Computed values

We ran r2SCAN+SOC on a neutral Si-on-Pd antisite in Pd1 Si1 Zr1 (space group Pnma) (24 atoms/cell) and found that its calculated gap between filled and empty levels is 0.000 eV.
We ran r2SCAN+rVV10 on substitutional Sb on the Sn site (site 2 of 2) in Ge1 Se10 Sn4 (space group P-3m1) (site fraction 1/12) and found that its calculated gap between filled and empty levels is 0.000 eV.
When a neutral vacant P site in As2 In4 P1 Sb1 (space group P-4m2) (32 atoms/cell) is calculated with r2SCAN+D3(BJ), the calculated gap between filled and empty levels is 0.000 eV.
We ran DFT (PBEsol) on substitutional Mg on the Li site (site 1 of 2) in lithium hexafluoroplumbate(IV) (Li2PbF6) (space group R3) (site fraction 1/8) (remark: doubtful: a missing or small moment may come from starting with too little spin, or none) and found that its calculated gap between filled and empty levels is 0.000 eV.